## InAl₃N₃Sb (Cm, No. 8)
PBEsol results
lowest zone-center optical phonon frequency (negative if imaginary): 50.78 cm^-1

## Fe₂AgGa₃ (P4/mmm, No. 123)
PBEsol results
lowest zone-center optical phonon frequency (negative if imaginary): 48.07 cm^-1

## Ti₂NiSi₂ (P4/mbm, No. 127)
HSE06 results
lowest zone-center optical phonon frequency (negative if imaginary): 144.3 cm^-1

## TiZr₂Cu (P4mm, No. 99)
PET-MAD-S 1.6 (machine-learned potential) results
lowest zone-center optical phonon frequency (negative if imaginary): 116.5 cm^-1

## MnFeF₆ (R3̄, No. 148)
MACE-MPA-0 (machine-learned potential) results
remark: not the ground state
lowest zone-center optical phonon frequency (negative if imaginary): -165.0 cm^-1

## TlHF₂ (R3̄m, No. 166)
HSE06 results
lowest zone-center optical phonon frequency (negative if imaginary): 62.27 cm^-1

## MoNi₅ (Cmmm, No. 65)
EAM (force field) results
lowest zone-center optical phonon frequency (negative if imaginary): 164.7 cm^-1

## C2H6Cd (P21/c), at 2 GPa
HSE06+D3(BJ) results
lowest zone-center optical phonon frequency (negative if imaginary): 34.99 cm^-1

## TiSi (Cmmm, No. 65)
r²SCAN results
lowest zone-center optical phonon frequency (negative if imaginary): 149.0 cm^-1

## TiNbSi₂As₂ (P4mm, No. 99)
HSEsol results
lowest zone-center optical phonon frequency (negative if imaginary): 121.8 cm^-1

## Nb2Pt3 (Immm)
PET-MAD-S 1.6 (machine-learned potential) results
lowest zone-center optical phonon frequency (negative if imaginary): 78.72 cm^-1

## BaSrAu2S2Cl2 (P4mm)
PET-MAD-S 1.6 (machine-learned potential) results
lowest zone-center optical phonon frequency (negative if imaginary): -75.64 cm^-1

## ordered SrAgP₀.₅Sb₀.₅ (P6̄m2, No. 187)
PBEsol results
lowest zone-center optical phonon frequency (negative if imaginary): 34.77 cm^-1

## PtPd₄Cu₃ (Pmmm, No. 47)
EAM (force field) results
lowest zone-center optical phonon frequency (negative if imaginary): 92.07 cm^-1

## CaMgOS (P6₃mc, No. 186)
PBEsol results
lowest zone-center optical phonon frequency (negative if imaginary): 96.45 cm^-1

## Au₂AgPd₂Zn₂ (C2/m, No. 12)
PET-OMat-S (machine-learned potential) results
lowest zone-center optical phonon frequency (negative if imaginary): 61.25 cm^-1

## AlB2-type HfB₂, +2% uniaxial deformation along [0001]
r²SCAN results
lowest zone-center optical phonon frequency (negative if imaginary): 433.2 cm^-1

## SrCuMnGe2 (I-4m2)
LDA results
lowest zone-center optical phonon frequency (negative if imaginary): 93.38 cm^-1

## CSe₂ (P4₂/mnm, No. 136), P = 2 GPa
vdW-DF3-opt1 results
lowest zone-center optical phonon frequency (negative if imaginary): 49.56 cm^-1

## LaGa₂ (P6/mmm, No. 191), -1% uniaxial deformation along [11̄00]
PBEsol results
lowest zone-center optical phonon frequency (negative if imaginary): 56.35 cm^-1

## Cu₁₂Zn₃Sn (P4/mmm, No. 123)
PET-OMAD-S (machine-learned potential) results
lowest zone-center optical phonon frequency (negative if imaginary): 61.99 cm^-1

## Nb₃Ru₆AlNi₂ (Immm, No. 71)
MACE-MPA-0 (machine-learned potential) results
lowest zone-center optical phonon frequency (negative if imaginary): 63.27 cm^-1

## TiIrCoCu (F4̄3m, No. 216)
PBEsol results
lowest zone-center optical phonon frequency (negative if imaginary): 155.2 cm^-1

## Y₄Ag₃Zn (P4/mmm, No. 123)
PET-MAD-S 1.6 (machine-learned potential) results
lowest zone-center optical phonon frequency (negative if imaginary): 50.68 cm^-1